DFT results

With r2SCAN, we obtain for Pb2TlSbTe4 [R-3m] a density of 7.42 g/cm³, an energy above competing phases of 14 meV/atom, a cohesive energy of 2.78 eV/atom and a states at Fermi level of 0.01 per eV per atom.

With r2SCAN, we obtain for AlCdLu [P-3m1] a density of 8.01 g/cm³, an energy above competing phases of 71 meV/atom, a cohesive energy of 3.34 eV/atom and a states at Fermi level of 0.56 per eV per atom.

Calculations on AuSr2P2 [P6_3/mmc] with PBE yield a density of 5.67 g/cm³, an energy above competing phases of 57 meV/atom, a cohesive energy of 3.58 eV/atom and a states at Fermi level of 0.03 per eV per atom.

With r2SCAN+rVV10, we obtain for Hg2TeCl2 [P2_1/m] a density of 6.82 g/cm³, an energy above competing phases of 51 meV/atom and a cohesive energy of 1.92 eV/atom.

Calculations on ZnCuMn2 [Fm-3m] with r2SCAN yield a density of 7.29 g/cm³, a cohesive energy of 3.03 eV/atom and a states at Fermi level of 0.51 per eV per atom.

With r2SCAN, we obtain for Ga4PtNiSc [P4/mmm] a density of 8.85 g/cm³, a cohesive energy of 4.36 eV/atom and a states at Fermi level of 0.291 per eV per atom.

With r2SCAN, we obtain for Mg4NiSiH4 [Pmm2] a density of 2.45 g/cm³, an energy above competing phases of 42 meV/atom and a cohesive energy of 2.80 eV/atom.

With r2SCAN+rVV10, we obtain for VNi2O4 [P2/m] a density of 5.73 g/cm³, an energy above competing phases of 167 meV/atom and a cohesive energy of 5.43 eV/atom.

Calculations on HfZr2O5Te [P-3m1] with r2SCAN+rVV10 yield a density of 7.54 g/cm³, an energy above competing phases of 90 meV/atom and a cohesive energy of 7.21 eV/atom.

Calculations on ferroelectric CsH2PO4 with r2SCAN yield a density of 3.25 g/cm³, an energy above competing phases of -16 meV/atom and a cohesive energy of 4.48 eV/atom. Measurements on CsH2PO4 (P21/m) find a density of 3.304 g/cm³ (298 K).

Calculations on Cs2ScInI6 [Fm-3m] with r2SCAN+rVV10 yield a density of 4.34 g/cm³, an energy above competing phases of 45 meV/atom and a cohesive energy of 3.10 eV/atom.

Calculations on IrSbSe [Pca2_1] with r2SCAN+rVV10 yield a density of 10.91 g/cm³, an energy above competing phases of -131 meV/atom and a cohesive energy of 4.92 eV/atom. Measurements on IrSbSe (pyrite type, P213) find a density of 11.04 g/cm³ (298 K, ordered, X-ray density).